DFT results

AlN(0001) slab with three F adatoms per four first-layer Al atoms, surface Al atom (bonded to F and 3 N; 1.7 Å below the adsorbate-free surface's top heavy atom; one of 2 alike) beside intact adsorbed SiCl4, coverage = 1.00/nm2 by r²SCAN ΔSCF on r²SCAN+rVV10 geometries (remark: its lab check passed, but had no case like this; the slab has an unscreened polarization field; the slab's own field lowers the top's lines by roughly 0.55 eV against the substrate's; its calibration, in a metal, may not carry over; at best metastable, as a reacted form is lower; a bond of the surface opens) -> core-level Al 2p3/2 binding energy (from the vacuum level of the adsorbate-free surface, calibrated to one measured line) 79.56 eV